Computed values

r2SCAN+rVV10 predicts that Al2Se5 [C2/m] has a bulk/shear modulus ratio of 1.50, a longitudinal speed of sound of 3.17 km s⁻¹, a transverse elastic wave velocity vt of 1.88 km s⁻¹, an average sound speed v_avg of 2.09 km s⁻¹, a T_Debye of 213 K and a minimal lattice thermal conductivity (k_min) of 0.45 W m⁻¹ K⁻¹.
r2SCAN gives PtS2Se3Y6 [C2/m] a normalized first moment of the occupied S 3p projected density of states about EF of -5.45 eV.
r2SCAN predicts that AgIn2Ti [P4/mmm] has a Ti 3d orbital occupancy per atom of 3.0, a normalized first moment of the occupied Ti 3d projected density of states about EF of -1.30 eV, an Ag 4d orbital occupancy per atom of 9.8, a normalized first moment of the occupied Ag 4d projected density of states about EF of -5.49 eV, an In 5s orbital occupancy per atom of 1.1 and a normalized first moment of the occupied In 5s projected density of states about EF of -6.35 eV.
r2SCAN+rVV10 predicts that OP3Sr6 [Cmc21] has a P 3p orbital occupancy per atom of 4.9, a normalized first moment of the occupied P 3p projected density of states about EF of -2.60 eV, an O 2p orbital occupancy per atom of 5.4 and a normalized first moment of the occupied O 2p projected density of states about EF of -4.34 eV.
r2SCAN predicts that AgIn2Zn [R-3m] has an Ag 4d orbital occupancy per atom of 9.8, a normalized first moment of the occupied Ag 4d projected density of states about EF of -5.15 eV, a Zn 3d orbital occupancy per atom of 10, a normalized first moment of the occupied Zn 3d projected density of states about EF of -7.65 eV, an In 5s orbital occupancy per atom of 1.4 and a normalized first moment of the occupied In 5s projected density of states about EF of -5.31 eV.
r2SCAN+rVV10 predicts that Be2MgTe3 [Cc] has a hole effective mass perpendicular to the ab plane of 0.28 m₀, a mh* along a of 1.0 m₀ and a hole effective mass along the b axis of 1.1 m₀.
r2SCAN predicts that Sc2Sn [Cmcm] has a μ_0M_s of 0.040 T and a DOS spin polarization at EF of 40 %.
r2SCAN+rVV10 gives RbLiCrTe3 [P21/m] a DOS(EF) (with SOC) of 0.27 per eV per atom.
r2SCAN gives LaSc [P4/mmm] a distance between the nearest lanthanum and scandium atoms of 3.43 Å.
r2SCAN+U gives Mn2O5Sm [Pbam] an average electron effective mass of 5.30 m₀.
r2SCAN shifted to the HSE06 gap gives AlCuSe3Sr [P21/m] a long-wavelength refractive index of 2.61, an ε_inf of 6.82, an index of refraction n for 589 nm light of 2.77, a long-wavelength birefringence of 0.134, an optical birefringence at 589 nm of 0.265 and an E_onset (direct absorption, α = 1/μm) of 1.81 eV.
r2SCAN gives AmKNaNbO5 [P4/nmm] a formation enthalpy of -2.8 eV atom⁻¹.